Calculated properties

- Hf$_{2}$NiGeSi (space group No. 12): PBEsol lowest Γ-point phonon frequency excluding acoustic modes (imaginary reported as negative) 83.39 cm-1
- IrAg$_{2}$CuAl$_{4}$ (space group No. 156): PET-OMat-S (machine-learned potential) lowest Γ-point phonon frequency excluding acoustic modes (imaginary reported as negative) 34.34 cm-1
- Sr$_{3}$Cu$_{2}$Sn$_{4}$ (space group No. 12): PET-MAD-S 1.6 (machine-learned potential) lowest Γ-point phonon frequency excluding acoustic modes (imaginary reported as negative) 46.57 cm-1
- Sr$_{2}$Ag$_{2}$NiO$_{2}$Se$_{2}$ (space group No. 139): CHGNet 0.3.0 (machine-learned potential) lowest Γ-point phonon frequency excluding acoustic modes (imaginary reported as negative) 34.76 cm-1
- Fe2Ir (space group C2/m): PBEsol (remark: doubtful: it relaxed to a cell whose proportions differ from the given one's by over 8%) lowest Γ-point phonon frequency excluding acoustic modes (imaginary reported as negative) 75.93 cm-1
- YCoSi (space group No. 129): PET-OMat-S (machine-learned potential) lowest Γ-point phonon frequency excluding acoustic modes (imaginary reported as negative) 135.2 cm-1
- VP$_{4}$ (vanadium tetraphosphide) (space group No. 12): MACE-MPA-0 (machine-learned potential) lowest Γ-point phonon frequency excluding acoustic modes (imaginary reported as negative) 177.9 cm-1
- CsRbH2Cl4 (space group I422): PET-MAD-S 1.6 (machine-learned potential) lowest Γ-point phonon frequency excluding acoustic modes (imaginary reported as negative) 38.12 cm-1
- Zn$_{3}$SeTe$_{2}$ (space group No. 186): Stillinger-Weber (force field) lowest Γ-point phonon frequency excluding acoustic modes (imaginary reported as negative) 32.27 cm-1
- Ge$_{2}$Bi$_{2}$Se$_{5}$ (space group No. 8): PET-OMAD-S (machine-learned potential) lowest Γ-point phonon frequency excluding acoustic modes (imaginary reported as negative) -72.21 cm-1
- Sc2Ni6Si (space group C2/m): PBEsol lowest Γ-point phonon frequency excluding acoustic modes (imaginary reported as negative) 93.16 cm-1
- In5P3As2 (space group C2): PBEsol lowest Γ-point phonon frequency excluding acoustic modes (imaginary reported as negative) 63.25 cm-1